Simulation summary

compound & case & functional & remark & Bader charge of Xe (with the core hole, counting its charge) [e] & adsorbate's gain of Bader electrons with the core hole (which overstates the charge transfer) \\
\hline
clean GaN(10-10) & Xe atom (bonded to 2 F) of intact adsorbed XeF2, adsorption density 1.01 nm⁻² & r²SCAN on r²SCAN+rVV10 geometries & at best metastable, as a reacted form is lower; less sure, as electrons probably drifted into a level that the hole pulls down & 1.23 & 0.79 \\